[DFT (PBE)] GeTi2VO8 (Cmm2, orthorhombic), neutral Ge antisite on the Ti site (site 2 of 2), 24-atom cell, chemical potentials of the pure elements: formation energy E_f = 4.03 eV
[r2SCAN meta-GGA] GeSi3 (Pm), neutral Ge vacancy (site 3 of 3), 24-atom cell, Ge-rich (remark: doubtful: the cells may differ in a second way, such as a distortion that only some of them made, so their differences needn't come from the stated change): formation energy E_f = 3.36 eV
[DFT (PBEsol)] NbCo2Al (P4/mmm, tetragonal), neutral Nb-site vacancy, 32-atom cell, chemical potentials of the pure elements: formation energy E_f = 2.37 eV
[AM05] InGaS3 (R32, rhombohedral), neutral Ga antisite on the In site, 30-atom cell, chemical potentials of the pure elements (remark: doubtful: it includes the strain energy of another functional's geometry): formation energy E_f = 0.07 eV
[DFT (PBE)] BaTiO3 (Cmm2), neutral O vacancy (5-fold site), under +2.4% of biaxial strain in the (110) plane, 40-atom cell, from the pure elements: formation energy E_f = 5.46 eV
[PET-MAD-S 1.6 (machine-learned potential)] LiRh (P-6m2), neutral Li interstitial, 36-atom cell, Li-rich: formation energy E_f = 1.02 eV
[PW91] MgCdTe2 (R3m, rhombohedral), neutral Mg antisite on the Cd site, 28-atom cell, chemical potentials of the pure elements (remark: doubtful: it includes the strain energy of another functional's geometry): formation energy E_f = -1.04 eV
[DFT-LDA] VNbS4 (P-6m2, hexagonal), neutral Nb-site vacancy, 24-atom cell, chemical potentials of the pure elements (remark: doubtful: it includes the strain energy of another functional's geometry): formation energy E_f = 5.83 eV
[BLYP] CaPbB4C4 (I422, tetragonal), neutral Ca antisite on the Pb site, 40-atom cell, chemical potentials of the pure elements (remark: doubtful: it includes the strain energy of another functional's geometry): formation energy E_f = -4.35 eV
[DFT (PBE)] MoSSe (P-6m2, hexagonal), neutral Se antisite on the Mo site (next to 6 S), 24-atom cell, chemical potentials of the pure elements (remark: doubtful: it includes the strain energy of another functional's geometry): formation energy E_f = 6.04 eV
[DFT (PBE)] Ta3NbSi4C8 (P3m1, trigonal), neutral C-site vacancy (site 1 of 8), 48-atom cell, chemical potentials of the pure elements: formation energy E_f = 1.09 eV
[r2SCAN meta-GGA] NaPd3O4 (Pm-3n), neutral Pd vacancy, 32-atom cell, from the pure elements: formation energy E_f = 3.44 eV
[PET-OMat-S (machine-learned potential)] InGaO3 (R32, rhombohedral), neutral In-site vacancy, 40-atom cell, chemical potentials of the pure elements: formation energy E_f = 7.40 eV
[DFT-LDA] MgO (Fm-3m), neutral O vacancy, 32-atom cell, Mg-rich (remark: doubtful: it includes the strain energy of another functional's geometry): formation energy E_f = 1.25 eV
[DFT (PBEsol)] kappa-phase Hf9W4S, neutral interstitial S, 28-atom cell, chemical potentials of the pure elements: formation energy E_f = -2.78 eV
[PET-MAD-S 1.6 (machine-learned potential)] Ge3Si7 (Cm), neutral Si vacancy (site 3 of 7), 30-atom cell, Si-rich: formation energy E_f = 3.79 eV
[PET-OMAD-S (machine-learned potential)] PtPd3SiGe3 (Pm, monoclinic), neutral interstitial Ge, 32-atom cell, chemical potentials of the pure elements: formation energy E_f = 2.71 eV
[r2SCAN meta-GGA] GeSiC2 (P3m1, trigonal), neutral C-site vacancy (next to 4 Ge), -1% biaxial (0001) strain, 32-atom supercell, elemental reference states (remark: doubtful: it includes the strain energy of another functional's geometry): formation energy E_f = 2.23 eV
[MACE-MPA-0 (machine-learned potential)] Hf2GeSiO8 (C2, monoclinic), neutral O-site vacancy (next to 1 Ge), 24-atom cell, chemical potentials of the pure elements: formation energy E_f = 4.18 eV
[DFT-LDA] Pb4SnS5 (Immm, orthorhombic), neutral Pb-site vacancy (site 2 of 2), 30-atom cell, chemical potentials of the pure elements: formation energy E_f = 1.59 eV
[LAK] zinc-blende AlAs (F-43m), neutral Li interstitial, 54-atom cell, Al-rich (remark: doubtful: it includes the strain energy of another functional's geometry): formation energy E_f = 0.96 eV
[r2SCAN meta-GGA] TiTaCN (R3m), neutral C interstitial, 28-atom cell, from the pure elements: formation energy E_f = 5.23 eV
[DFT (PBE)] B1 InN, neutral interstitial N, 32-atom supercell, N-rich conditions (remark: doubtful: it includes the strain energy of another functional's geometry): formation energy E_f = 3.43 eV
[DFT (PBEsol)] Zn4SO3 (P-43m, cubic), neutral Zn-site vacancy, 32-atom cell, chemical potentials of the pure elements (remark: doubtful: it includes the strain energy of another functional's geometry): formation energy E_f = 4.51 eV
[DFT (PBEsol)] MoP (P3m1, trigonal), neutral Mo-site vacancy, biaxially strained by +2.4% in the (0001) plane, supercell of 36 atoms, phosphorus-rich: formation energy E_f = 1.01 eV
[r2SCAN meta-GGA] Al2B4PN5 (C222, orthorhombic), neutral O interstitial, 24-atom cell, chemical potentials of the pure elements (remark: doubtful: it includes the strain energy of another functional's geometry): formation energy E_f = 0.70 eV
[DFT-LDA] SbSBr (Pnma, orthorhombic), neutral Br-site vacancy, 24-atom cell, chemical potentials of the pure elements (remark: doubtful: it includes the strain energy of another functional's geometry): formation energy E_f = 2.75 eV
[DFT-LDA] Mg2ZnO3 (P-3m1, trigonal), neutral Zn-site vacancy, 48-atom cell, chemical potentials of the pure elements: formation energy E_f = 5.03 eV
[MACE-MPA-0 (machine-learned potential)] B3 BeSe, neutral Se-site vacancy, 32-atom supercell, Be-rich conditions: formation energy E_f = 2.44 eV
[PET-OMat-S (machine-learned potential)] NbWS3Se (P1, triclinic), neutral S-site vacancy (site 6 of 6), 24-atom cell, chemical potentials of the pure elements (remark: doubtful: it includes the strain energy of another functional's geometry): formation energy E_f = 3.35 eV
[rev-vdW-DF2] WMo3S4Te4 (Pm), neutral S vacancy (site 1 of 4), 24-atom cell, from the pure elements: formation energy E_f = 3.73 eV
[r2SCAN meta-GGA] ScGaAl2N4 (Pm, monoclinic), neutral N-site vacancy (next to 1 Al, 1 Ga and 2 Sc), +3% biaxial strain in the (010) plane ({11-20} of the parent hexagonal lattice), 32-atom supercell, relative to the pure elements (remark: doubtful: it includes the strain energy of another functional's geometry): formation energy E_f = 4.03 eV